Formula  Space group  Functional  Result
BaIn2TeSe3  C2  r2SCAN meta-GGA  largest normal-mode wavenumber at the simulation cell's Brillouin-zone center 230.6 1/cm; ΔE_mix vs. I422 BaIn2Te4 and I422 BaIn2Se4 11.52 meV atom⁻¹
K3BrCl2F6  C2/m  HISS  largest normal-mode wavenumber at the simulation cell's Brillouin-zone center 501.9 1/cm; ΔE_mix vs. R-3m KClF2 and R-3m KBrF2 0.780 meV atom⁻¹
AgInSeTe  Cc  HSE06 hybrid DFT  largest normal-mode wavenumber at the simulation cell's Brillouin-zone center 201.4 1/cm
SiTe2  Ibam  HSE06+D3  largest normal-mode wavenumber at the simulation cell's Brillouin-zone center 429.1 1/cm